Crystal & Symmetry & System & Functional & Remark & Result \\
\hline
UNi$_{2}$ & P6$_{3}$/mmc & U$_{\mathrm{Ni}}^{0}$ (site 2 of 2), 36-atom cell & r²SCAN & - & density of states within about 0.4 eV of the Fermi level 1.417 states/eV per atom; spin polarisation near the Fermi level 30.98 %; net spin moment of the cell 22.19 μB; largest spin moment on one atom 1.548 μB \\
Ti5NbC2N4 & P3m1 & neutral C vacancy (site 1 of 2), 48-atom cell & r²SCAN & doubtful: the cells may differ in a second way, such as a distortion that only some of them made, so their differences needn't come from the stated change & density of states within about 0.4 eV of the Fermi level 0.354 states/eV per atom \\
V3CoGaSe8 & R3m & - & r²SCAN & doubtful: the average over energy may be far from the value at the Fermi level itself, and can even change the other way & density of states within about 0.4 eV of the Fermi level 0.321 states/eV per atom; spin polarisation near the Fermi level 46.10 % \\
hexagonal Sb$_{2}$Te & P$\bar{3}$m1 & Br$_{\mathrm{Te}}$ (3-fold site), 1 in 12 & DFT-LDA & - & density of states within about 0.4 eV of the Fermi level 0.325 states/eV per atom \\
TiMnTe$_{8}$ & P422 & - & HSE & doubtful: it relaxed to a cell whose proportions differ from the given one's by over 8% & density of states within about 0.4 eV of the Fermi level 0.313 states/eV per atom; spin polarisation near the Fermi level 17.34 %; largest spin moment on one atom 4.549 μB \\
LaIr2SnSb & Cmme & In substituting for Sn, 1 in 6 & optB88-vdW & - & density of states within about 0.4 eV of the Fermi level 0.636 states/eV per atom \\
TiNi2Cu & P4/mmm & neutral Cu-on-Ni antisite, 32-atom cell & GGA-PBEsol & - & density of states within about 0.4 eV of the Fermi level 0.572 states/eV per atom \\
La2Pd4NiSb3 & P-4m2 & neutral Pd vacancy (site 2 of 3), 30-atom cell & HSE & - & density of states within about 0.4 eV of the Fermi level 0.480 states/eV per atom \\
Pd$_{3}$S & Cmcm & Cd$_{\mathrm{Pd}}$ (10-fold site), 1 in 24 & GGA-PBEsol & - & density of states within about 0.4 eV of the Fermi level 0.514 states/eV per atom \\
SrMg$_{2}$In$_{9}$ & P4/mmm & - & DFT-LDA & doubtful & density of states within about 0.4 eV of the Fermi level 0.433 states/eV per atom \\
SrMg$_{2}$Rh$_{2}$ & I4/mmm & Li$_{\mathrm{Mg}}$, 1 in 10 & HISS & - & density of states within about 0.4 eV of the Fermi level 0.299 states/eV per atom \\
rock-salt TiC & Fm$\bar{3}$m & Co$_{\mathrm{Ti}}$, 1 in 16 & r²SCAN & - & density of states within about 0.4 eV of the Fermi level 0.222 states/eV per atom \\